Computed values

Calculations on NiBaGe in P4/nmm (on the lattice of CaNiGe) with r2SCAN yield an electronic DOS in a window of about ±0.2 eV centered on the Fermi energy of 0.828 states/eV per atom, a direction-averaged Drude plasma frequency of 4.129 eV, an ω_p (basal plane) of 4.668 eV, a ρ_0λ averaged over transport directions of 11.14 10⁻¹⁶ Ω m², a ρ_0λ within the basal plane of 8.822 10⁻¹⁶ Ω m² and a c-axis resistivity–mean free path product of 23.50 10⁻¹⁶ Ω m².